Simulation summary

LAK on r2SCAN geometries run on amorphous gallium-zinc oxide (2:1 Ga:Zn), Ga atom (bonded to 4 O; 2.54 Å from the defect) at interstitial H (charge -1; as a hydroxyl; nearest metals Ga at 2.5 Å, Ga at 2.7 Å, Ga at 3.1 Å, Ga at 3.3 Å and Ga at 3.3 Å) (remark: such values missed their lab check; a learned potential made the glass; metals trap two of the electrons; includes a lasting rearrangement of the glass) finished: ⁷¹Ga C_Q = 29.9 MHz
r2SCAN run on amorphous indium gallium zinc oxide with an atomic ratio of In:Ga:Zn = 1:4:1, Ga atom (bonded to 5 O at 1.84 to 2.23 Å), defect-free, quenched sample 8 (remark: such values missed their lab check; a learned potential made the glass) finished: ⁷¹Ga C_Q = -23.9 MHz, asymmetry parameter η of the electric field gradient tensor = 0.77